At the r2SCAN+rVV10 level, vacancy-compensated Ni-doped ZrO2 (monoclinic, P21/c) with 3.12% Ni on cation sites and 1.56% vacancies on O sites (σ = 0, single SQS configuration, Zr31NiO63) (remark: not checked against measurements) shows a one third of the trace of the optical dielectric tensor of 4.86.
At the DFT-r2SCAN level, N on O's site next to N on O's site in InGaZnO4 [P2/m] (Ga and Zn ordered in rows, charge +3, C1 symmetry, atom: one of the defect's two N, with 1 N and 1 In as neighbours) (remark: further local modes may be missing) shows an Einstein frequency along the stiffest axis (all other atoms fixed) of 1355 cm-1, a middle principal Einstein frequency of the atom with the rest of the lattice held fixed of 367 cm-1 and a single-atom vibrational frequency in the softest direction with all other atoms frozen of 252 cm-1.
At the r2SCAN+rVV10 level, the band of the C-C stretch of CH3 bonded to C (mixed with the rock of CH3 bonded to C; one mode per cell) at the reacting site after the step AsH2C(CH3)3(g) → AsHC(CH3)3* + H* (at two bonded surface atoms (bare Al and bare As)) on clean AlAs(110) (cell area 1.4 nm²) (remark: the product may have lower forms) shows a harm. freq. of 822 cm-1 and a harmonic vibrational frequency upon H-to-D isotopic substitution of 713 cm-1.
According to RPBE on r2SCAN geometries, a neutral C-site vacancy (V_C) in CW [P-6m2] (Δμ_i ≤ 0 and vacancy E_f ≥ 0 as the only bounds on the rich limits, no limits from other compounds) (remark: not checked against measurements) has a formation energy under W-rich conditions of 2.00 eV and a formation energy under C-rich conditions of 2.40 eV.
At the RPBE-D3//r2SCAN+rVV10 level, SiH2(NEt2)2 adsorbed on hydroxylated bixbyite Y2O3(111), with 3.1 bridging OH per nm² (adsorbed as the whole molecule, 0.52 per square nanometre) (remark: not checked against measurements) shows an E_ads (negative for stable adsorption) of -1.64 eV.
According to rev-vdW-DF2 with spin-orbit coupling, 4 ML WS2 with layer sequence (AbA)(BcB)(CaC)(AbA) (stacking read from the bottom up, capitals denote anions, doped in a symmetric double-gate geometry, carrier temperature 300 K, ions clamped, steps taken as upper minus lower vacuum after extrapolating each to halfway between the outermost atomic planes) (remark: the same calculation in r2SCAN+rVV10 missed its lab check) has a potential step at an n-type carrier density of 3×10¹³ cm⁻² of -21.8 mV.
According to transition-state theory on r2SCAN-D4//PBE0-D3(BJ) with Lindemann falloff, the gas-phase reaction CH2CHOH → C2H2 + H2O (remark: the same calculation in ωB97M-V missed its lab check on main-group rates) has a log10 k (s⁻¹) at 300 °C in 100 Pa N2 of -16.0.
At the RPBE level, a 5-atom Rh cluster on bare β-Mo2N(001) (best structure from the search, no reaction with the substrate) (remark: the same calculation in r2SCAN+rVV10 missed its lab check; rests on an intact structure that is metastable against reacting with the surface) shows a ΔE of fission into supported clusters of size 3 and 2 of 1.24 eV.
According to DFT-r2SCAN, Ni at an interstitial site (Ni_i) in Al7N8Sc [Cm] (atomically ordered alloy) (remark: a lower state may be missing) has a μ_Ni in the PAW sphere at defect charge state q = +3 of 0.69 Bohr magnetons, a μ_Ni in the PAW sphere at defect charge state q = +2 of 1.34 Bohr magnetons, a μ_Ni in the PAW sphere at defect charge state q = +1 of 0.81 Bohr magnetons and a μ_Ni in the PAW sphere at defect charge state q = -1 of 0.16 Bohr magnetons.
At the rev-vdW-DF2 level, SiCl2I(ads) → SiClI(ads) + Cl(ads) on tetragonal MoSi2(110) (Mo/Si termination) (remark: not checked against measurements) shows a reaction energy relative to isolated adsorbed species, without coadsorbate interactions of 0.05 eV.
At the non-spin-polarized r2SCAN+rVV10//rev-vdW-DF2 level, the reaction Ti(N(CH3)2)Cl2* → Ti(N(CH3)2)Cl* + Cl* on TiN(100) (remark: the same calculation in rev-vdW-DF2 missed its lab check; these minima needn't be the lowest) shows a forward activation energy from the local minimum immediately preceding the transition state of 0.858 eV and an activation energy for the back reaction from the local minimum just after the saddle point of 0.287 eV.
At the DFT-PBEsol level, a single Al adatom on the fcc Al (331) surface (surface reconstruction not considered) (remark: the same calculation in r2SCAN missed its lab check) shows a migration energy along [-110] of 0.43 eV, an overall activation energy of [-110]-direction diffusion (formation and migration combined) of 0.69 eV, a migration barrier across [-110] of 0.78 eV and a Q (E_form + E_mig, diffusion ⊥ [-110]) of 1.04 eV.
According to HSE06 on r2SCAN+rVV10 geometries, a (001) superlattice of anatase TiO2 and SnO2 (2 and 2 cation planes in turn, stress-free) (remark: not checked against measurements) has an energy relative to 0.5 anatase TiO2 + 0.5 rutile SnO2 of 184.2 meV per formula unit.
At the r2SCAN+rVV10 level, the reaction Si-H + NH3 → Si-NH2 + H2 of one molecule with one Si-H bond in amorphous SiN:H containing 20 at.% hydrogen (modeled as Si44N62H26) (at one 1.46 Å bond picked as typical, with the attacked Si bonded to 1 H and 3 N, and the leaving H to 1 Si, at the transition state) (remark: the glass is a bond-switching model) shows a Bader effective charge of the Si being attacked of 2.99 e, a Bader effective charge of the departing H atom of -0.48 e, a Bader charge of the nitrogen from the molecule of -1.50 e and a net Bader charge on the transferring H of 0.36 e.
At the PBE0-D3(BJ)/SMD//B3LYP-D4 level, Si–O bond cleavage in Si(OH)3-OSi(OH)3 (a cluster model of SiO2) by aqueous F⁻ in the presence of NH4⁺ (3 more waters included explicitly, 1 mol dm⁻³ etchant with its components already associated, proceeds associatively) (remark: this method missed its lab check) shows a free energy of activation ΔG_act (25 °C, max. rise from reactants or any prior minimum) of 57.2 kJ mol⁻¹ and a log10 of the per-bond transition state theory rate in s⁻¹ at 25 °C with 1 M preformed etchant complex of 2.8.
According to DFT-PBEsol, Li2CdPb [F-43m] (r2SCAN structure) (remark: the lattice has imaginary phonons at 295 K in one or more functionals) has a ballistic conductance per unit area across the (001) plane of 0.224 ×10¹⁵ S/m², a ballistic conductance per unit area across the (110) plane of 0.213 ×10¹⁵ S/m² and a ballistic conductance per unit area across the (111) plane of 0.213 ×10¹⁵ S/m².